Simulation summary

Compound, Symmetry, Functional, Remark, Energy of mixing from Co4Ag5Sn3 and Pd4Ag5Sn3 in the P3m1 structure [meV/atom]
Co3PdAg5Sn3, P3m1, MACE-MPA-0 (machine-learned potential), doubtful: the cell and its end members may not have kept one structure, 17.66